Calculated properties

formula & symmetry & system & method & remark & ionization potential [eV] \\
\hline
In$_4$Se$_3$S & - & Ga substitutional on In (site 1 of 4) in a sheet, with 6.25% gallium & HSE06 & - & 6.53 \\
β-TaNO & - & (100) surface plane, 14.7 Å thick film & HSE06 & - & 7.60 \\
Mg$_6$S$_5$Se & C2/m & (010) surface plane, 11.1 Å thick film & HSE12s & - & 5.72 \\
BaZnSi & P63/mmc & (11-20) surface, 4.3 Å film & PBEsol & - & 2.80 \\
MgPb$_2$I$_6$ & C2/m & 2D form, 1 layer thick & vdW-DF-C09 & - & 6.22 \\
TlCdCrCl6 & P312 & (11-20) surface, 13.0 Å film & HSE06 & - & 8.01 \\
Ga4BP5 & R3m & (11-20) surface, 3.7 Å film & HISS & - & 6.28 \\
Ga2MnWO8 & Cmmm & (010) surface, 10.0 Å film & HSE06 & - & 8.24 \\
Rb5Cl4I & C2/m & (100) surface, 6.8 Å film & PBEsol & - & 4.98 \\
pyrite-type lead(IV) oxide & - & (001) surface plane, 8.1 Å thick film & r2SCAN+rVV10 & - & 7.70 \\
BaAgBi & P4/nmm & (100) surface plane, 10.0 Å thick film & HISS+SOC & - & 2.89 \\
ThOHCl & R$\bar{3}$m & 2D form, 1 layer thick & r2SCAN & - & 8.26 \\
La$_2$CoAlO$_6$ & R$\bar{3}$ & (11$\bar{2}$0) surface plane, 10.7 Å thick film & PBEsol & - & 5.04 \\
MgAg$_2$SiS$_4$ & I$\bar{4}$2m & (100) surface plane, 13.7 Å thick film & r2SCAN+D3(BJ) & - & 6.49 \\
Mg$_2$SnSiP$_4$ & I$\bar{4}$ & (100) surface plane, 11.6 Å thick film & r2SCAN+rVV10 & - & 5.19 \\
CaMg$_2$S$_3$ & Immm & (010) surface plane, 8.1 Å thick film & LDA & - & 5.45 \\
TeSe$_2$ & - & Cl substitutional on Se in a sheet, 1 out of 24 & HSE06 & doubtful & 5.73 \\
Ga$_8$Te$_3$Se$_5$ & Cm & 2D form, 1 layer thick & PBEsol+D3 & doubtful & 5.56 \\
SrMgGe & Pnma & (100) surface plane, 7.8 Å thick film & r2SCAN & - & 3.40 \\
Rb$_2$PdBr$_4$Cl$_2$ & I4/mmm & (101) surface plane, 11.8 Å thick film & r2SCAN+rVV10 & - & 6.36 \\
In$_2$Al$_3$As$_5$ & Cm & (010) surface plane, 6.2 Å thick film & PBEsol & - & 5.21 \\
Pb$_2$CdS$_3$ & Immm & (001) surface plane, 18.2 Å thick film & HSEsol & - & 4.67 \\
Cs2SnCl3Br & I4mm & (100) surface, 13.7 Å film & PBEsol+D3 & - & 4.31 \\
ZrSn$_4$S$_2$Se$_8$ & Cm & 2D form, thickness of 2 layers & optB88-vdW & - & 6.04 \\
Cs2SnCl2At2 & I4/mmm & (100) surface, 11.1 Å film & HSE06 & - & 5.31 \\
CdZnO2 & Cmc21 & (010) surface, 19.0 Å film & HSEsol & doubtful: this k-mesh is coarse for a metal & 6.14 \\
InGa$_2$P$_2$Sb & Cm & (010) surface plane, 4.1 Å thick film & vdW-DF & - & 5.17 \\
CeH2P2O6 & - & sheet & HSE06 & - & 7.81 \\
Ba$_2$SrWO$_6$ & C2/m & (010) surface plane, 6.0 Å thick film & rMS-RPBEl & - & 4.19 \\
GaAl$_4$As$_3$Sb$_2$ & I$\bar{4}$m2 & (100) surface plane, 4.2 Å thick film & HISS & - & 5.82 \\
lithium hexafluorophosphate & Fm$\bar{3}$m & (001) surface plane, 14.6 Å thick film & r2SCAN & - & 10.25 \\
Pb$_5$S$_2$SeTe$_2$ & Imm2 & (010) surface plane, 9.3 Å thick film & HSE06 & - & 4.79 \\